DFT results

compound & symmetry & functional & remark & mixing energy relative to GeSi$_3$ and CSi$_3$ in the R$\bar{3}$ structure [meV per atom] \\
\hline
GeCSi6 & R3 & r2SCAN meta-GGA & doubtful: it includes the strain energy of another functional's geometry & 92.71 \\